{"formula": "gaseous Co(EtCp)2", "case": "name: bis(ethylcyclopentadienyl)cobalt", "xc": "G0W0@ωB97X-D3(BJ)//ωB97X-D3(BJ)", "remark": "not checked against measurements", "binding energy of the occupied level numbered 31 from the HOMO, degenerate sets counted once [eV]": 24.5, "binding energy of the occupied level numbered 32 from the HOMO, degenerate sets counted once [eV]": 26.8}
{"formula": "amorphous In-Ga-Zn oxide (In:Ga:Zn = 2:1:1)", "case": "O atom (of a hydroxyl; neighbours In at 2.08 Å (which has 6 O), In at 2.29 Å (6 O), In at 2.51 Å (7 O); H at 0.982 Å; 0.98 Å from the defect) at interstitial H (charge +1; as a hydroxyl; nearest metals Zn at 2.5 Å, In at 2.5 Å, Ga at 2.7 Å, In at 2.7 Å and In at 2.9 Å)", "xc": "r²SCAN", "remark": "such values missed their lab check; a learned potential made the glass; includes a lasting rearrangement of the glass; the sign means little, as η is near 1", "nuclear quadrupole coupling constant C_Q of ¹⁷O [MHz]": 5.25, "asymmetry η_Q of the quadrupole coupling tensor": 0.86}
{"formula": "am-Ga2O3", "case": "O atom (bonded to 3 Ga; 2.70 Å from the defect) at an O vacancy with one H 2.9 Å away (charge -1; as H on metal; the missing O was bonded to 3 Ga; the metals nearest to the vacant site are Ga at 1.3 Å, Ga at 1.6 Å, Ga at 2.6 Å, Ga at 3.5 Å and Ga at 3.5 Å)", "xc": "LAK on r2SCAN geometries", "remark": "such values missed their lab check; a learned potential made the glass; metals trap two of the electrons", "nuclear quadrupole coupling constant C_Q of ¹⁷O [MHz]": 4.74}
{"formula": "GaP (F-43m) with Si on 1.56% of the Ga sites (3.9×10²⁰ cm⁻³)", "case": "periodic array of neutral dopants, at the undoped r2SCAN lattice, no spin-orbit coupling", "xc": "LAK on r2SCAN geometries", "remark": "not checked against measurements", "number of delocalised electrons contributed per dopant": 1}